At the optB88-vdW//rev-vdW-DF2 level, the PdAl (201) surface (P213) (outer planes as cut: Al/Al/Pd/Pd at depths of 0.0/0.3/0.5/0.7 Å) (remark: not checked against measurements) shows a surface energy σ of 1.88 J/m2.
According to LDA on r²SCAN+rVV10 geometries, an isolated ZrO2(111) slab of 5 cation planes built from the cubic P-43m phase (no adsorbates, symmetry imposed) (remark: not checked against measurements; keeps its phase only while its symmetry is held) has a surface energy σ (mean of both faces) of 1.37 J/m2, an energy with respect to the bulk monoclinic (P21/c) phase of 449.9 meV per cation and an absolute difference in E_vac between the top and bottom surfaces of 0.07 eV.
According to LDA on r²SCAN+rVV10 geometries, a freestanding HfO2 membrane with (112) faces and 8 cation layers, derived from the tetragonal P42/nmc polymorph (indices for (a, b, c) = (3.6, 3.6, 5.2) Å, substitutional NH on O sites, 1 per 36 Å² on each side) (remark: not checked against measurements; it may have no barrier to the lower form; only metastable) has a surface energy σ (mean of both faces, relative to the crystal and free NH3 and H2O at 0 K) of 2.32 J/m2, a ΔE vs. bulk m-phase (P21/c) and free NH3 and H2O at 0 K of 773.8 meV per cation and an E_sub per O replaced by NH (referenced to the clean slab, NH3 consumed, H2O formed, negative if favored) of 0.933 eV.
According to PBEsol on r²SCAN+rVV10 geometries, a freestanding Hf0.5Zr0.5O2 membrane with (001) faces and 6 cation layers, derived from the tetragonal P42/nmc polymorph (hkl for a 3.6 × 3.6 × 5.2 Å cell, Hf/Zr planes alternating, 1 × (O → NH) per face per 26 Å²) (remark: not checked against measurements) has a surface energy σ (mean of both faces, relative to the crystal and free NH3 and H2O at 0 K) of 2.01 J/m2, a ΔE vs. bulk m-phase (P21/c) and free NH3 and H2O at 0 K of 641.6 meV per cation, a bulk energy of the parent phase with respect to monoclinic P21/c bulk of 106.7 meV per cation and an E_sub per O replaced by NH (referenced to the clean slab, NH3 consumed, H2O formed, negative if favored) of 0.978 eV.